First-principles data

* Cu₃Al in I4/mmm: r2SCAN-L volume 12.2 Å³/atom
* Mg2GaSi in Amm2: DFT (r2SCAN) E_f -0.12 eV atom⁻¹